rVV10 predicts that MoNbS2Se2 (space group P-6m2) has a C33 of 57.05 GPa, a C44 of 9.17 GPa and a Hill-averaged Poisson ratio of 0.279.

GGA-PBEsol predicts that Ti3SiN2 (space group P63/mmc) has a C33 of 400.2 GPa, a C44 of 175.0 GPa, a Hill-averaged Poisson ratio of 0.239, a longitudinal sound speed in the polycrystalline material of 9.053 km/s, a transverse elastic wave velocity in the polycrystal of 5.302 km/s and a θD from elastic constants of 784.7 K.